With PET-OMat-S (machine-learned potential), we obtain for intermetallic CuCo5 in Cmmm an E_form of 0.08 eV per atom.
With HSE06+D3, we obtain for C2ClNO in P-1 (at 0.5 GPa) a cell parameter a of 4.017 Å, a b-axis lattice constant of 6.731 Å, a c-axis length of 6.752 Å, a ρ of 1.697 g/cm3, a mean nearest-neighbor separation of 1.280 Å and a d_min(C–first shell) of 1.152 Å.
Calculations on InAl3As2P2 in P3m1 (-1.5% uniaxial strain along [11-20], other dimensions held) with HSE06 yield a calculated lowest direct band-gap energy E_dir of 2.441 eV, a hole effective mass mh* harmonically averaged over directions of 0.345 m_0, a strain energy of 2.271 meV atom⁻¹ and a uniaxial stress (+ tensile, − compressive) of -2.143 GPa.
Calculations on intermetallic InBi in Fm-3m with LDA yield an electronic density of states near the Fermi level (within about 0.2 eV) of 0.617 states/eV per atom and a ⟨vF⟩ of 11.28 10⁵ m/s.
Calculations on KSbF6 in Fm-3m (+1% uniaxial strain along [001]) with PBEsol (remark: without LO-TO splitting) yield a highest Γ-point phonon frequency of 640 cm^-1.
With r²SCAN, we obtain for Pd2Pt4Ge3 (palladium platinum germanide) in Amm2 a cell parameter a of 3.604 Å, a b-axis lattice constant of 11.64 Å, a c-axis length of 6.590 Å, a ρ of 14.54 g/cm3, a mean nearest-neighbor separation of 2.507 Å and a d_min(Ge–first shell) of 2.443 Å.
Calculations on Bi6Se4S2Te3 in P-1 with PET-MAD-S 1.6+D3(BJ) (machine-learned potential) yield a lowest ω_opt(Γ) (< 0 if imaginary) of 42.50 cm^-1.
With BEEF-vdW, we obtain for CeP5 (cerium phosphide) in P21/m a net magnetization of 0.17 Bohr magnetons per atom.
With PBEsol, we obtain for CuAu-type NiPt (+2.4% biaxial strain in the (100) plane, other dimensions held) a net magnetization of 0.52 Bohr magnetons per atom. When unstrained NiPt (disordered, Fm-3m) is measured, the saturation moment per atom is 0.25 μB (disordered, vibrating sample magnetometer).
With SCAN, we obtain for RbPbBr3 in Pnma a V/N of 35.3 Å³/atom.
Calculations on intermetallic NiIn5 in I4/mcm with MACE-MPA-0 (machine-learned potential) (remark: without LO-TO splitting) yield a highest Γ-point phonon frequency of 164 cm^-1.
With HSE12+SOC, we obtain for intermetallic MgY in Pm-3m (on the lattice of MgLa) an electronic density of states near the Fermi level (within about 0.2 eV) of 0.797 states/eV per atom, a ⟨vF⟩ of 4.812 10⁵ m/s, a G_Hill of 22.71 GPa, an E_VRH of 52.94 GPa, an elastic stiffness constant C11 of 40.95 GPa and an elastic stiffness constant C12 of 19.12 GPa. Experiment gives unstrained MgY (Pm-3m) a shear modulus of 26.8 GPa (Voigt average from measured stiffnesses), a C11 of 53.3 GPa and a C12 of 36.4 GPa.